Calculated properties

r2SCAN predicts that a Ga atom (neighbours O at 1.80, 1.86 and 1.88 Å; H at 1.64 Å; nearest metal Zn at 2.98 Å; 1.64 Å from the defect) at an O vacancy holding two H (charge +2; as one H on metal and a hydroxyl; the missing O was bonded to 2 Ga and 1 Zn; nearest metals Ga at 1.7 Å, Ga at 1.9 Å, In at 4.0 Å, Ga at 4.0 Å and Zn at 4.2 Å) in low-density a-InGaZnO₄ (ρ = 5.24 g/cm³) (remark: not checked against measurements; a learned potential made the glass; without the cell's charged background, about 0.2 eV higher per unit of positive charge; with the core hole its sign may differ) has an initial-state chemical shift of the Ga 1s binding energy from its mean in the defect-free film of 0.32 eV and a Ga 1s binding energy shift in the initial-state approximation, relative to the same atom without the defect of 0.71 eV.
r2SCAN predicts that a Ga atom (bonded to 4 O; to 5 O without the defect; 3.24 Å from the defect) at interstitial H (charge -1; as a hydroxyl; nearest metals Ga at 2.4 Å, Ga at 2.4 Å, Ga at 2.5 Å, Ga at 2.8 Å and Ga at 3.2 Å) in Ga₂O₃ (amorphous) (remark: not checked against measurements; a learned potential made the glass; metals trap two of the electrons, and in HSE06 such forms are almost never as stable as charge +1; includes a lasting rearrangement of the glass; without the cell's charged background, about 0.2 eV higher per unit of positive charge; with the core hole its sign may differ) has an initial-state chemical shift of the Ga 1s binding energy from its mean in the defect-free film of -0.15 eV and a Ga 1s binding energy shift in the initial-state approximation, relative to the same atom without the defect of 0.13 eV.